DFT results

When Li2N3Br [P4/mbm] is calculated with PET-OMat-S (machine-learned potential), the E_f is -0.5 eV per atom.

We ran DFT (r2SCAN) on HgPbS2 [Cm] and found that its E_f is -0.3 eV per atom.

We ran DFT (LDA) on Pb5STe4 [R3m, no. 160] (remark: without LO-TO splitting) and found that its top zone-centre optical mode is 220 cm-1.

We ran DFT (PBEsol) on Cd3HgZn2S6 [P3m1, no. 156] and found that its directionally averaged hole effective mass (harmonic mean) is 0.337 m_e, its shear modulus (VRH average) is 20.58 GPa, its polycrystalline Young's modulus (Hill) is 55.84 GPa, its elastic stiffness constant C11 is 90.27 GPa and its elastic stiffness constant C12 is 51.75 GPa.